{"formula": "PtNiAl3", "sg": "P3m1", "case": "(0001) plane strained biaxially by +1%", "xc": "MACE-MPA-0 (machine-learned potential)", "energy relative to the unstrained cell [meV/atom]": 2.405, "mean in-plane stress, positive in tension [GPa]": 2.532}
{"formula": "ordered Mg0.25Zn0.75O", "sg": "I-42m", "case": "(001) plane strained biaxially by +3%", "xc": "SevenNet-l3i5 (machine-learned potential)", "energy relative to the unstrained cell [meV/atom]": 6.022, "mean in-plane stress, positive in tension [GPa]": 2.504}
{"formula": "HfSnTe3S", "sg": "Pm", "case": "sheared by +4.5% between the [010] and [100] axes", "xc": "PBE+D3(BJ)", "energy relative to the unstrained cell [meV/atom]": 1.396, "shear stress [GPa]": 0.340}
{"formula": "ordered Hf0.5Ti0.5N", "sg": "P-6m2", "case": "(10-10) plane strained biaxially by -2%", "xc": "CHGNet 0.3.0 (machine-learned potential)", "energy relative to the unstrained cell [meV/atom]": 11.37, "mean in-plane stress, positive in tension [GPa]": -8.825}
{"formula": "Li3V3S5Se", "sg": "Cm", "case": "-1.5% biaxial strain in the (001) plane", "xc": "PET-OMAD-S (machine-learned potential)", "energy relative to the unstrained cell [meV/atom]": 3.247, "mean in-plane stress, positive in tension [GPa]": -2.446}
{"formula": "Pt3Ni5Si4", "sg": "P3m1", "case": "(10-10) plane strained biaxially by +1.5%", "xc": "PET-OMat-S (machine-learned potential)", "energy relative to the unstrained cell [meV/atom]": 3.462, "mean in-plane stress, positive in tension [GPa]": 2.827}
{"formula": "ordered ZnS0.5Se0.5", "sg": "P3m1", "case": "(0001) plane strained biaxially by +0.75%", "xc": "RPBE", "energy relative to the unstrained cell [meV/atom]": 0.881, "mean in-plane stress, positive in tension [GPa]": 0.872}
{"formula": "ordered Zr0.2Ti0.8N", "sg": "C2/m", "case": "uniaxially strained by -1% along [010]", "xc": "GFN1-xTB (tight binding)", "energy relative to the unstrained cell [meV/atom]": 0.641, "uniaxial stress, positive in tension [GPa]": -3.299}
{"formula": "ordered Ge0.5Si0.5C", "sg": "P3m1", "case": "(11-20) plane strained biaxially by +3.6%, remaining dimensions unchanged", "xc": "MACE-MPA-0 (machine-learned potential)", "energy relative to the unstrained cell [meV/atom]": 39.25, "mean in-plane stress, positive in tension [GPa]": 14.22}
{"formula": "W2MoO9", "sg": "Cmmm", "case": "+2% biaxial strain in the (010) plane, other dimensions held", "xc": "vdW-DF-cx", "energy relative to the unstrained cell [meV/atom]": 17.95, "mean in-plane stress, positive in tension [GPa]": 9.035}
{"formula": "In2GaAlS5O", "sg": "Cm", "case": "-1.2% uniaxial strain along [010]", "xc": "r²SCAN", "energy relative to the unstrained cell [meV/atom]": 1.185, "uniaxial stress, positive in tension [GPa]": -1.580}
{"formula": "InPO4", "sg": "Pnma", "case": "+2.4% uniaxial strain along [010]", "xc": "r²SCAN", "energy relative to the unstrained cell [meV/atom]": 2.693, "uniaxial stress, positive in tension [GPa]": 3.245}